Computed values

Within rev-vdW-DF2, InFeNP [Pmm2] (-3% biaxial strain in the (001) plane) (remark: doubtful) is found to have a N(E) within ~0.2 eV of E_F of 0.532 states/eV per atom.
ordered W0.5Mo0.5Te2 [P21/m] (under biaxial strain of -1.6% in the (001) plane) was studied in PBE+D3(BJ), where its unit-cell edge length a equals 6.200 angstrom, its b equals 3.426 angstrom, its unit-cell parameter c equals 13.79 angstrom, its theoretical density equals 8.976 g/cm3, its average nearest-neighbor distance equals 2.733 angstrom and its shortest Mo–X distance (X in the first shell) equals 2.697 angstrom.
GaAl2N3 [P3m1] was studied in DFT (PBEsol), where its cell volume per atom equals 11 Å³ per atom.
Within DFT (r2SCAN), Al3PAs2 [Imm2] is found to have a calculated E_gap of 1.8 eV.